According to DFT (r2SCAN), Ba2PbUO6 (#225) has a hole mass (harmonic mean over directions) of 1.895 m_e. According to SCAN+rVV10, SnGeSi8 (#44) has a hole mass (harmonic mean over directions) of 0.204 m_e. At the rev-vdW-DF2 level, selenium monoxide (#40) (remark: doubtful) shows a hole mass (harmonic mean over directions) of 0.557 m_e. At the DFT-LDA level, LaPtSbO6 (#149) (remark: doubtful) shows a hole mass (harmonic mean over directions) of 2.377 m_e. According to WC, MgCdZn2O4 (#6) has a hole mass (harmonic mean over directions) of 0.521 m_e. According to SCAN, silver aluminum sulfide (#160) has a hole mass (harmonic mean over directions) of 0.653 m_e and a median energy of the optical transitions of 6.326 eV. At the DFT (PBEsol) level, BaPb5ZrO8 (#71) shows a hole mass (harmonic mean over directions) of 0.362 m_e. According to DFT (r2SCAN), CaV2Se4 (#12) has a hole mass (harmonic mean over directions) of 1.850 m_e and a largest spin moment on one atom of 2.022 μB. According to TASK, CsCa2BiO5 (#71) (remark: doubtful) has a hole mass (harmonic mean over directions) of 2.010 m_e. At the DFT (r2SCAN) level, magnesium cyanamide (#194) shows a hole mass (harmonic mean over directions) of 1.277 m_e. When CdS (P63mc) at ambient pressure is measured, the hole mass is 0.8 m_e (300 K). According to DFT (r2SCAN), cadmium sulfide (#160) (under 1.5 GPa pressure) has a hole mass (harmonic mean over directions) of 0.382 m_e. According to MS-B86bl, lithium aluminate (#194) (under 12 GPa pressure) has a hole mass (harmonic mean over directions) of 1.225 m_e. At the DFT (r2SCAN) level, tungsten trioxide (#60) (biaxially strained by -1% in the (001) plane) (remark: doubtful) shows a hole mass (harmonic mean over directions) of 1.996 m_e. At the DFT-LDA level, Bi2ScSbTe6 (Pm) shows a hole mass (harmonic mean over directions) of 0.123 m_e. At the DFT (PBEsol) level, high-temperature La2WO6 (biaxially strained by -2.25% in the (001) plane) (remark: doubtful) shows a hole mass (harmonic mean over directions) of 2.147 m_e. According to rSCAN, Ba2AgLiTe2F2 (#115) has a hole mass (harmonic mean over directions) of 0.567 m_e.